Calculated properties

According to PBE0-D3(BJ)//ωB97X-D3(BJ), the gas-phase dissociative ionization e⁻ + FeCpCl → FeCp + Cl⁺ + 2 e⁻ (remark: not checked against measurements; a ground state's spin is unsure) has a thermochemical threshold E_th(0 K) of 17.70 eV.